DFT results

Crystal; Symmetry; Case; Functional; Remark; Pair association energy (negative favors association) [eV]
monoclinic Cd9TeSe8; No. 8; middle pair; Stillinger-Weber (force field); -; -0.039
triclinic In7Sb7S7P2Te12; No. 1; close pair; rVV10; doubtful: the cells may differ in a second way, such as a distortion that only some of them made, so their differences needn't come from the stated change; 0.178
NiPt7; P4/mmm; far pair; PET-OMat-S (machine-learned potential); -; -0.072
monoclinic Ge15P; No. 12; far pair; GGA-PBEsol; doubtful; -0.010
Mg9Te8S; R3m; far pair; GGA-PBEsol; -; -0.092
triclinic Ga3Al9O16N2; No. 1; middle pair; DFT-LDA; doubtful: it includes the strain energy of another functional's geometry; 0.207
Ga12SbTe8Se3; P3; far pair; PET-OMat-S (machine-learned potential); doubtful: it includes the strain energy of another functional's geometry; 0.057
BiSi15; P1; far pair; WC; doubtful: it includes the strain energy of another functional's geometry; 0.096